PBE+D3(BJ) run on KSr2AsCl2 (P-6m2) finished: elastic modulus C13 = 12.26 GPa, elastic modulus C33 = 58.29 GPa, elastic modulus C44 = 11.78 GPa, polycrystalline Poisson's ratio ν (Hill average) = 0.289, speed of sound (longitudinal, polycrystalline) = 3.858 km/s, S-wave velocity of the polycrystalline material = 2.102 km/s
GGA-PBE run on GeSe2 (I-42d) finished: elastic modulus C13 = 14.83 GPa, elastic modulus C33 = 29.50 GPa, elastic modulus C44 = 15.61 GPa, polycrystalline Poisson's ratio ν (Hill average) = 0.223, speed of sound (longitudinal, polycrystalline) = 2.578 km/s, S-wave velocity of the polycrystalline material = 1.540 km/s